Simulation summary

crystal & space group & theory & result \\
\hline
MgZn3Cd6In6 & P1 & DFT (PBEsol) & density of states N(E) averaged over approximately E_F ± 0.4 eV 0.350 states/eV per atom \\
Ta₂W₂Se₇Te & P3m1, No. 156 & PBE+D3(BJ) & lattice parameter a 3.379 Å; lattice parameter c 25.60 Å \\